We ran r²SCAN on the recoil ejection of SiF2 from the surface of bare buckled-dimer Si(100)-p(2×2) + F (10.2 nm⁻²) (1.18 nm² cell, 0 K, initial velocity along the outward normal given to the whole SiF2 unit, which is anchored by 2 Si-Si bonds and whose Si sits 1.49 Å below the top atom) and found that its mean length of its Si-Si bonds to the surface (before the kick) is 2.34 Å, its mean Si-F bond length within the group (before the kick) is 1.60 Å and its net Bader charge on the group before the kick is -0.15 e.